DFT results

compound & space group & theory & permittivity at 633 nm (ε1) & permittivity at 633 nm (ε2) \\
\hline
Mg2NiIrGe2 & Ibam & r²SCAN & 0.34 & 14 \\